Simulation summary

Sr4Ti3VO12 (space group I4/mmm)
functional: r2SCAN+U
in-plane electron effective mass m*ab: 0.95 m_e
electron effective mass along c: 1.3 m_e

Ba3AgF7 (space group Cmcm)
functional: r2SCAN
electron effective mass along c: 0.61 m_e
electron mass parallel to the b-axis: 0.65 m_e
electron effective mass along [100]: 0.66 m_e

triclinic C₁₂H₈Cl₂N₂O₄S (space group No. 2)
functional: r2SCAN+rVV10
conduction-band effective mass at 2° from the a axis: 6.7 m_e

orthorhombic BaCaZnAs₂ (space group No. 36)
functional: r2SCAN+rVV10
electron effective mass along [100]: 0.15 m_e
electron effective mass along c: 0.65 m_e
electron mass parallel to the b-axis: 1.0 m_e

trigonal YScCF₂ (space group No. 156)
functional: r2SCAN
in-plane electron effective mass m*ab: 0.56 m_e
electron effective mass along c: 1.1 m_e

triclinic InPSe₃S (space group No. 1)
functional: r2SCAN+rVV10
electron effective mass in a direction tilted 12 degrees from the perpendicular to the ab plane: 0.69 m_e
me* (19° from [11̄0]): 1.0 m_e
me* (17° from [101̄]): 1.1 m_e

tetragonal Ba₂LaUO₆ (space group No. 87)
functional: r2SCAN+U
in-plane electron effective mass m*ab: 3.4 m_e
electron effective mass along c: 2.6 m_e

Na2Ti3Cl8 (space group C2/m)
functional: r2SCAN+U
conduction-band effective mass at 4° from the a axis: 3.1 m_e
electron mass parallel to the b-axis: 3.4 m_e
electron effective mass in a direction tilted 4 degrees from the perpendicular to the ab plane: 12 m_e